Computed values

gaseous TaOBr⁺, doublet, cation of: bromooxotantalum by ωB97X-D3(BJ) => charge on the Ta atom from Hirshfeld population analysis (HPA) 1.14 e, charge on the O atom from Hirshfeld population analysis (HPA) -0.25 e, charge on the Br atom from Hirshfeld population analysis (HPA) 0.11 e, integrated spin density on the Ta atom (Hirshfeld partitioning) 1.01, integrated spin density on the O atom (Hirshfeld partitioning) -0.02, integrated spin density on the Br atom (Hirshfeld partitioning) 0.00
gaseous TaEtCl⁻, triplet, anion of: chloro(ethyl)tantalum by ωB97X-D3(BJ) (remark: a ground state's spin is unsure) => charge on the Ta atom from Hirshfeld population analysis (HPA) -0.25 e, Hirshfeld partial charge on the ethyl (Et) ligand -0.38 e, charge on the Cl atom from Hirshfeld population analysis (HPA) -0.36 e, integrated spin density on the Ta atom (Hirshfeld partitioning) 1.95, Hirshfeld spin pop. on Et 0.03, integrated spin density on the Cl atom (Hirshfeld partitioning) 0.02
gaseous TaCl4(O2CH)⁻, doublet, anion of: tetrachloro(formato)tantalum by ωB97X-D3(BJ) => charge on the Ta atom from Hirshfeld population analysis (HPA) 0.45 e, min. signed Hirshfeld charge on one Cl atom -0.34 e, maximum Hirshfeld partial charge among the Cl atoms -0.25 e, Hirshfeld charge on the formato ligand -0.29 e, integrated spin density on the Ta atom (Hirshfeld partitioning) 0.77, minimum Hirshfeld atomic spin population ρs(Cl) 0.02
gaseous TaCl4(OMe), name: tetrachloro(methoxo)tantalum by ωB97X-D3(BJ) => charge on the Ta atom from Hirshfeld population analysis (HPA) 0.66 e, min. signed Hirshfeld charge on one Cl atom -0.20 e, maximum Hirshfeld partial charge among the Cl atoms -0.12 e, charge on the MeO ligand from Hirshfeld population analysis -0.06 e
gaseous Ta(NtBu)(NEtMe), name: (tert-butylimido)(ethylmethylamido)tantalum by ωB97X-D3(BJ) => charge on the Ta atom from Hirshfeld population analysis (HPA) 0.28 e, NtBu Hirshfeld charge -0.25 e, Hirshfeld charge on the NEtMe ligand -0.03 e
gaseous Ta(NtBu)(NMe2)⁺, doublet, cation of: (tert-butylimido)(dimethylamido)tantalum by ωB97X-D3(BJ) => charge on the Ta atom from Hirshfeld population analysis (HPA) 0.85 e, NtBu Hirshfeld charge -0.03 e, Hirshfeld partial charge of the N(CH3)2 ligand 0.18 e, integrated spin density on the Ta atom (Hirshfeld partitioning) 1.01, Hirshfeld spin population of the tert-butylimido group -0.02, spin population (Hirshfeld) on N(CH3)2 0.00
gaseous TaCl4Br⁻, doublet, anion of: bromotetrachlorotantalum by ωB97X-D3(BJ) => charge on the Ta atom from Hirshfeld population analysis (HPA) 0.39 e, min. signed Hirshfeld charge on one Cl atom -0.34 e, maximum Hirshfeld partial charge among the Cl atoms -0.23 e, charge on the Br atom from Hirshfeld population analysis (HPA) -0.26 e, integrated spin density on the Ta atom (Hirshfeld partitioning) 0.78, minimum Hirshfeld atomic spin population ρs(Cl) 0.01
gaseous Ta(NtBu)(NEtMe)2, name: (tert-butylimido)bis(ethylmethylamido)tantalum by ωB97X-D3(BJ) => charge on the Ta atom from Hirshfeld population analysis (HPA) 0.52 e, NtBu Hirshfeld charge -0.32 e, least positive Hirshfeld charge on one ethylmethylamido ligand -0.11 e, most positive Hirshfeld charge on one ethylmethylamido ligand -0.08 e, integrated spin density on the Ta atom (Hirshfeld partitioning) 0.96, Hirshfeld spin population of the tert-butylimido group 0.00
gaseous Ta(O)Me⁺, doublet, cation of: methyloxotantalum by ωB97X-D3(BJ) => charge on the Ta atom from Hirshfeld population analysis (HPA) 1.18 e, charge on the O atom from Hirshfeld population analysis (HPA) -0.25 e, charge on the methyl ligand from Hirshfeld population analysis 0.07 e, integrated spin density on the Ta atom (Hirshfeld partitioning) 1.00, integrated spin density on the O atom (Hirshfeld partitioning) -0.02, Hirshfeld spin population on CH₃ 0.02
gaseous Ta(OMe)5⁻, doublet, anion of: pentamethoxotantalum by ωB97X-D3(BJ) (remark: the ion is at best metastable) => charge on the Ta atom from Hirshfeld population analysis (HPA) 0.69 e, lowest net charge (Hirshfeld) on an individual methoxido ligand -0.37 e, highest sum of Hirshfeld atomic charges within one methoxide ligand -0.30 e, integrated spin density on the Ta atom (Hirshfeld partitioning) 0.78, lowest net spin population on one methoxy moiety from Hirshfeld partitioning 0.01, max Hirshfeld ρ_spin(OMe) over individual ligands 0.06
gaseous TaFCl3⁺, singlet, cation of: trichlorofluorotantalum by ωB97X-D3(BJ) => charge on the Ta atom from Hirshfeld population analysis (HPA) 0.90 e, charge on the F atom from Hirshfeld population analysis (HPA) -0.11 e, q_Hirshfeld per Cl atom 0.07 e
gaseous TaClBr⁻, triplet, anion of: bromochlorotantalum by ωB97X-D3(BJ) (remark: a ground state's spin is unsure) => charge on the Ta atom from Hirshfeld population analysis (HPA) -0.33 e, charge on the Cl atom from Hirshfeld population analysis (HPA) -0.33 e, charge on the Br atom from Hirshfeld population analysis (HPA) -0.34 e, integrated spin density on the Ta atom (Hirshfeld partitioning) 1.97, integrated spin density on the Cl atom (Hirshfeld partitioning) 0.02, integrated spin density on the Br atom (Hirshfeld partitioning) 0.02
gaseous TaF5(AsH3)⁻, doublet, anion of: (arsine)pentafluorotantalum by ωB97X-D3(BJ) => charge on the Ta atom from Hirshfeld population analysis (HPA) 0.51 e, min. signed Hirshfeld charge on one F atom -0.36 e, maximum Hirshfeld partial charge among the F atoms -0.29 e, Hirshfeld charge on the arsine ligand 0.10 e, integrated spin density on the Ta atom (Hirshfeld partitioning) 0.69, minimum Hirshfeld atomic spin population ρs(F) 0.01
gaseous TaCl4(acac), name: (acetylacetonato)tetrachlorotantalum by ωB97X-D3(BJ) => charge on the Ta atom from Hirshfeld population analysis (HPA) 0.62 e, min. signed Hirshfeld charge on one Cl atom -0.20 e, maximum Hirshfeld partial charge among the Cl atoms -0.15 e, Hirshfeld fragment charge q(acac) 0.08 e
gaseous TaOF⁻, doublet, anion of: fluorooxotantalum by ωB97X-D3(BJ) => charge on the Ta atom from Hirshfeld population analysis (HPA) -0.14 e, charge on the O atom from Hirshfeld population analysis (HPA) -0.52 e, charge on the F atom from Hirshfeld population analysis (HPA) -0.33 e, integrated spin density on the Ta atom (Hirshfeld partitioning) 0.99, integrated spin density on the O atom (Hirshfeld partitioning) -0.01, integrated spin density on the F atom (Hirshfeld partitioning) 0.02